According to r2SCAN+rVV10, Ni5Sr2Si3 [P2_1/m, No. 11] has a calculated band gap of 0.00 eV.

At the GW (G0W0@r2SCAN) level, PdK2S2 [Immm, No. 71] (start: r²SCAN) shows a calculated band gap of 2.53 eV.

According to r2SCAN+rVV10, TbO(OH) [P21/m] (remark: 4f levels left out) has a calculated band gap of 4.57 eV.

At the HSE06 level, SrCaSi [P-62m] shows a calculated band gap of 0.24 eV.

At the r2SCAN level, chalcopyrite CaGeN2 shows a calculated band gap of 3.27 eV.

According to r2SCAN+rVV10, ZnK2Rb2Sb2 [R-3m, No. 166] has a calculated band gap of 1.26 eV.

At the HSE06 level, CuK5Sb2 [P6_3/mmc, No. 194] shows a calculated band gap of 1.20 eV.

According to r2SCAN, ThHgLa2O6 [P6_3/mmc, No. 194] has a calculated band gap of 2.63 eV.